First-principles data

When O_i near the a-HfO$_{2}$/a-Al$_{2}$O$_{3}$ interface (in Al$_{2}$O$_{3}$ (amorphous), d = 0.3 Å from interface 2, bonded neighbours 2 Al + 1 Hf and 2 Al + 1 Hf in charge states 0 and -2, respectively) is calculated with r²SCAN (remark: one site in one model; a metastable level in HSE06; the same calculation in HSE06 missed its lab check), the ε(0/-1) − E$_{VBM}$, a-HfO$_{2}$ is 1.50 eV. We ran HSE on a Si–N defect pair (SiAl–NO) in alpha-Al$_{2}$O$_{3}$ (charge +1, spin 1/2, about C1 symmetry, nucleus: N with 1 Si at 1.80 Å and 3 Al at 1.93 to 2.16 Å, part of the defect and with the most spin) and found that its isotropic hyperfine parameter A$_{iso}$ of ¹⁴N is 22.7 MHz, its axial part b of the ¹⁴N hyperfine interaction (A∥ = a$_{iso}$ + 2b) is 38.8 MHz, its ¹⁴N quadrupole coupling constant e²qQ/h is 5.66 MHz, its asymmetry parameter η is 0.40, its N↑ − N↓ in the atom's Voronoi cell is 0.817 electrons and its s-projected spin magnetization within the atom's PAW sphere is 0.019 electrons.